Computed values

ωB97X-D3(BJ) predicts that an intermediate of the gas-phase insertion TiBr4 + SiF2 → Ti(SiBrF2)Br3 (singlet, with both the old and the new bonds) has a length of the Ti–Br bond that is cleaved in the reaction of 2.66 Å, a bond order (Mayer) of the Ti–Br bond broken on going from reactants to products of 0.56, a r(Ti–Si) for the bond made in the reaction of 2.45 Å, a Ti–Si Mayer BO (bond made in the reaction) of 0.88, a r(Si–Br) for the bond made in the reaction of 2.30 Å and a Si–Br Mayer BO (bond made in the reaction) of 0.87.
PBE0-D3(BJ) gives gaseous TiBr(OMe)3 a Ti-Br bond length (central atom to ligand) of 2.396 Å, a Ti-O bond length (central atom to ligand) of 1.766 Å, an intrinsic atomic orbital (IAO) charge of the central Ti atom of 1.40 e and a QTAIM charge on the central Ti of 2.23 e.
ωB97X-D3(BJ) gives the transition state for gas-phase ligand exchange between TiBr4 and SiH(CH3)3 to give TiHBr3 and SiBr(CH3)3 (along the singlet reaction coordinate) a distance between the Ti and Br atoms of the bond being broken of 2.50 Å, a Mayer bond order of the scissile titanium–bromine bond of 0.77, a distance between the Si and H atoms of the bond being broken of 1.73 Å, a Mayer bond order of the scissile silicon–hydrogen bond of 0.32, a Ti···H separation in the nascent bond of 1.69 Å and a forming-bond Ti-H Mayer BO of 0.59.
ωB97X-D3(BJ) predicts that the proton-transfer transition state of the gas-phase ligand exchange TiBr4 + HN(CH3)2 → Ti(N(CH3)2)Br3 + HBr (along the singlet reaction coordinate) has a distance between the Ti and Br atoms of the bond being broken of 3.41 Å, a Mayer bond order of the scissile titanium–bromine bond of 0.21, a distance between the H and N atoms of the bond being broken of 1.37 Å, a Mayer bond order of the scissile hydrogen–nitrogen bond of 0.27, a Ti···N separation in the nascent bond of 1.91 Å and a forming-bond Ti-N Mayer BO of 0.96.